First-principles data

formula, symmetry, functional, remark, ΔEf [eV/atom]
Al4GaAs5, Imm2, LAK, doubtful: it includes the strain energy of another functional's geometry, -0.56